ZnH2 (zinc dihydride) (I-42d)
functional: HSE06
calculated least direct gap: 5.69 eV

antifluorite Li2Te (Fm-3m)
functional: HSE06
calculated least direct gap: 3.98 eV